DFT results

With HSE06 ΔSCF on r2SCAN+rVV10 geometries, we obtain for a C atom (in C6H17N2OZr; bonded to 3 H and C; one of 2 alike) of the adsorbed product of the step O-Zr(NEtMe)3* + H2O → O-Zr(NEtMe)2(OH)* + HNEtMe (earlier: Zr(NEtMe)4 binds at O-H and loses NEtMe as HNEtMe) on hydroxylated hexagonal La₂O₃(0001) (10.0 OH/nm²) (at a coverage of 0.83/nm²) (remark: its lab check passed, but had no case like this; one of several forms of this termination; the surface is metastable, as it has a lower form; the product may have lower forms; a little less sure, as it converged slowly) a core-level C 1s binding energy (from the vacuum level of the adsorbate-free surface, calibrated to one measured line) of 288.97 eV.
Calculations on a C atom (in a molecule with no bond to the surface; bonded to 3 H and N; one of 6 alike) of intact adsorbed ZrCp(NMe2)3 on (101) surface of α-cristobalite SiO₂ with a single-silanol density of 4.9 nm⁻² (at a coverage of 0.61/nm²) with r2SCAN ΔSCF on r2SCAN+rVV10 geometries (remark: its lab check passed, but had no case like this; at best metastable, as a reacted form is lower) yield a core-level C 1s binding energy (from the vacuum level of the adsorbate-free surface, calibrated to one measured line) of 290.89 eV.
Calculations on a C atom (in a molecule with no bond to the surface; bonded to H, 2 C and Ru; one of 4 alike) of intact adsorbed tricarbonyl(1,3-cyclohexadiene)ruthenium on surface-hydroxylated (0001) α-Al₂O₃ (areal density of bridging OH = 15.3 nm⁻²) (at a coverage of 0.73/nm²) with PBEsol ΔSCF on r2SCAN+rVV10 geometries (remark: its lab check passed, but had no case like this) yield a core-level C 1s binding energy (from the vacuum level of the adsorbate-free surface, calibrated to one measured line) of 289.39 eV.
Calculations on a C atom (in C5HF6O2; bonded to O and 2 C, and to O of the surface) of reacted hexafluoroacetylacetone (enol) (split into C5HF6O2 (on Hf and O) and H (on O)) on bare (001) surface of monoclinic HfO₂ (at a coverage of 0.95/nm²) with HSE06 ΔSCF on r2SCAN+rVV10 geometries (remark: its lab check passed, but had no case like this; the surface is metastable, as it has a lower form; other products may be lower) yield a core-level C 1s binding energy (from the vacuum level of the adsorbate-free surface, calibrated to one measured line) of 294.07 eV.
Calculations on a C atom (in CH3; bonded to 3 H, and to 3 Co of the surface) of reacted SiMe3(NHSiMe3) (split into C5H16NSi2 (on Co) and CH3 (on Co)) on Co(0001) (clean surface) (at a coverage of 0.68/nm²) with PBEsol ΔSCF on r2SCAN+rVV10 geometries (remark: its lab check passed, but had no case like this; other products may be lower) yield a core-level C 1s binding energy (from the Fermi level, calibrated to one measured line) of 283.97 eV.
Calculations on a C atom (in CHO2; bonded to H and 2 O) of reacted HCOOH (split into CHO2 (on In) and H (on O)) on bare bixbyite In2O3(111) (coverage 0.56 per nm²) with r2SCAN ΔSCF on r2SCAN+rVV10 geometries (remark: other products may be lower; less sure, as electrons probably drifted into a level that the hole pulls down) yield a core-level C 1s binding energy (from the vacuum level of the adsorbate-free surface, calibrated to one measured line) of 293.91 eV.
Calculations on a C atom (in C6H5CoO; bonded to O and Co, and to 2 Cu of the surface) of the adsorbed product of the step CoCp(CO)2 → Co(C5H5)(CO)* + CO* on Cu(110) (clean surface) (at a coverage of 0.93/nm²) with r2SCAN ΔSCF on r2SCAN+rVV10 geometries (remark: its lab check passed, but had no case like this; the product may have lower forms) yield a core-level C 1s binding energy (from the Fermi level, calibrated to one measured line) of 285.61 eV.
With r2SCAN ΔSCF on r2SCAN+rVV10 geometries, we obtain for a C atom (in CH3; bonded to 3 H, and to O of the surface) of reacted GaMe3 (split into C2H6Ga (on O) and CH3O (with O from the slab, with no bond to the surface)) on clean Cu₂O(111) surface (at a coverage of 0.81/nm²) (remark: its lab check passed, but had no case like this; another termination may be more stable; the surface is metastable, as it has a lower form; includes a rearrangement of the slab; other products may be lower; less sure, as electrons probably drifted into a level that the hole pulls down) a core-level C 1s binding energy (from the vacuum level of the adsorbate-free surface, calibrated to one measured line) of 291.11 eV.
With PBEsol ΔSCF on r2SCAN+rVV10 geometries, we obtain for a C atom (bonded to 2 H and 2 C; one of 2 alike) of intact adsorbed BuPO3H2 on ZrO₂(1̄11) (monoclinic, hydroxylated, bridging OH at 4.5 nm⁻²) (at a coverage of 0.75/nm²) (remark: its lab check passed, but had no case like this; at best metastable, as a reacted form is lower) a core-level C 1s binding energy (from the vacuum level of the adsorbate-free surface, calibrated to one measured line) of 290.13 eV.
Calculations on a C atom (bonded to 2 O and C) of intact adsorbed CF3COOH on clean anatase-TiO₂(101) slab (at a coverage of 0.86/nm²) with PBEsol ΔSCF on r2SCAN+rVV10 geometries (remark: its lab check passed, but had no case like this; less sure, as electrons probably drifted into a level that the hole pulls down) yield a core-level C 1s binding energy (from the vacuum level of the adsorbate-free surface, calibrated to one measured line) of 294.82 eV.
Calculations on a C atom (in CH3AlCl; bonded to 3 H and Al) of reacted AlMe2Cl (split into CH3AlCl (on Si) and CH3 (on Si)) on bare 2×2 adatom–rest-atom reconstructed (111) face of Si (at a coverage of 0.65/nm²) with r2SCAN ΔSCF on r2SCAN+rVV10 geometries (remark: its lab check passed, but had no case like this; the real surface's full reconstruction is left out; other products may be lower) yield a core-level C 1s binding energy (from the vacuum level of the adsorbate-free surface, calibrated to one measured line) of 288.51 eV.
Calculations on a C atom (in C5H4; bonded to H and 2 C, and to Ir of the surface; C-C 1.48 to 1.49 Å, C-surface Ir 2.08 Å; one of 2 alike) of the adsorbed product of the step C5H5* → C5H4* + H* (earlier: Cp is adsorbed alone) on Ir(111) (clean surface) (at a coverage of 0.98/nm²) with r2SCAN ΔSCF on r2SCAN+rVV10 geometries (remark: its lab check passed, but had no case like this; the product may have lower forms) yield a core-level C 1s binding energy (from the Fermi level, calibrated to one measured line) of 283.82 eV.
Calculations on a C atom (in C12H33HfN4, which has no bond to the surface; bonded to 3 H and N; C-N 1.46 Å) of reacted Hf(NEtMe)4 (turned into C12H33HfN4 (with H from the slab, with no bond to the surface)) on H_fcc/Ru(0001) at θ_H = 1 (at a coverage of 0.63/nm²) with PBEsol ΔSCF on r2SCAN+rVV10 geometries (remark: its lab check passed, but had no case like this; other products may be lower; the hole is probably overscreened in this small cell) yield a core-level C 1s binding energy (from the Fermi level, calibrated to one measured line) of 285.77 eV.
With PBEsol ΔSCF on r2SCAN+rVV10 geometries, we obtain for a C atom (in CH3; bonded to 3 H, and to Mg of the surface) of the adsorbed product of the step AlMe3 → AlMe2* + Me* on bare MgO(100) (coverage 0.71 per nm²) (remark: its lab check passed, but had no case like this; the product may have lower forms) a core-level C 1s binding energy (from the vacuum level of the adsorbate-free surface, calibrated to one measured line) of 286.06 eV.
With r2SCAN ΔSCF on r2SCAN+rVV10 geometries, we obtain for a C atom (in CH3Al; bonded to 3 H and Al) of the adsorbed product of the step AlMe2* → AlMe* + Me* (earlier: AlMe3 monomer dissociates at its bond to Me) on Rh(111) (clean surface) (at a coverage of 1.01/nm²) (remark: its lab check passed, but had no case like this; the product may have lower forms) a core-level C 1s binding energy (from the Fermi level, calibrated to one measured line) of 283.50 eV.
With PBEsol ΔSCF on r2SCAN+rVV10 geometries, we obtain for a C atom (in C2H5; bonded to 2 H and C, and to Ti of the surface) of the adsorbed product of the step AlEt3 → AlEt2* + Et* on bare TiN(100) (coverage 0.86 per nm²) (remark: its lab check passed, but had no case like this; the product may have lower forms) a core-level C 1s binding energy (from the Fermi level, calibrated to one measured line) of 283.33 eV.
Calculations on a C atom (in C4H12GaN2; bonded to 3 H and N; C-N 1.44 Å; one of 2 alike) of the adsorbed product of the step O-H* + Ga(NMe2)3 → O-Ga(NMe2)2* + HNMe2 on hydroxylated wurtzite ZnO(0001) surface with 5.6 OH per nm² in bridge sites (at a coverage of 0.92/nm²) with PBEsol ΔSCF on r2SCAN+rVV10 geometries (remark: its lab check passed, but had no case like this; the slab has an unscreened polarization field; the slab's own field lowers the top's lines by roughly 0.2 eV against the substrate's; the product may have lower forms) yield a core-level C 1s binding energy (from the vacuum level of the adsorbate-free surface, calibrated to one measured line) of 288.54 eV.
With HSE06 ΔSCF on r2SCAN+rVV10 geometries, we obtain for a C atom (in C2H5Zn; bonded to 2 H, C and Zn) of the adsorbed product of the step S-H* + ZnEt2 → S-ZnEt* + C2H6 on Ge(100)-(2×1), with one SH and one H on each dimer, and every SH on the same side of the row (coverage 0.78 per nm²) (remark: its lab check passed, but had no case like this; the product may have lower forms) a core-level C 1s binding energy (from the vacuum level of the adsorbate-free surface, calibrated to one measured line) of 288.39 eV.
With r2SCAN ΔSCF on r2SCAN+rVV10 geometries, we obtain for a C atom (bonded to 2 H, N and C; C-N 1.50 Å, C-C 1.52 Å) of intact adsorbed Zr(NEtMe)4 on bare β-Si3N4(0001) (coverage 0.67 per nm²) (remark: its lab check passed, but had no case like this; the surface is metastable, as it has a lower form; partly dissociated, with a bond stretched by over 18%) a core-level C 1s binding energy (from the vacuum level of the adsorbate-free surface, calibrated to one measured line) of 290.64 eV.
With HSE06 ΔSCF on r2SCAN+rVV10 geometries, we obtain for a C atom (bonded to 3 H and Si; one of 3 alike) of intact adsorbed SiMe3(NMe2) on clean InP(110) surface (at a coverage of 0.68/nm²) (remark: its lab check passed, but had no case like this) a core-level C 1s binding energy (from the vacuum level of the adsorbate-free surface, calibrated to one measured line) of 289.49 eV.
With PBEsol ΔSCF on r2SCAN+rVV10 geometries, we obtain for a C atom (bonded to H and 2 C, and to Mo of the surface) of intact adsorbed RuCp2 on Mo(110) (clean surface) (at a coverage of 0.89/nm²) (remark: its lab check passed, but had no case like this; partly dissociated, with a bond stretched by over 18%) a core-level C 1s binding energy (from the Fermi level, calibrated to one measured line) of 284.03 eV.
With r2SCAN ΔSCF on r2SCAN+rVV10 geometries, we obtain for a C atom (in C2H6N; bonded to 3 H and N; one of 2 alike) of reacted HfCp(NMe2)3 (split into C9H17HfN2 (on O) and C2H6N (on Sn)) on pristine rutile SnO₂(110) (at a coverage of 0.78/nm²) (remark: its lab check passed, but had no case like this; other products may be lower) a core-level C 1s binding energy (from the vacuum level of the adsorbate-free surface, calibrated to one measured line) of 290.98 eV.
With RPBE ΔSCF on r2SCAN+rVV10 geometries, we obtain for a C atom (bonded to 2 H, C and S) of intact adsorbed EtSH on bare Pd(111) (coverage 0.95 per nm²) (remark: its lab check passed, but had no case like this) a core-level C 1s binding energy (from the Fermi level, calibrated to one measured line) of 284.93 eV.
Calculations on a C atom (in C6H16NSi; bonded to 3 H and C; C-C 1.53 Å) of reacted SiH3(NiPr2) (split into C6H16NSi (on Ga and N) and H (on Ga)) on clean GaN(101̄0) surface (at a coverage of 1.01/nm²) with r2SCAN ΔSCF on r2SCAN+rVV10 geometries (remark: its lab check passed, but had no case like this; other products may be lower) yield a core-level C 1s binding energy (from the vacuum level of the adsorbate-free surface, calibrated to one measured line) of 289.77 eV.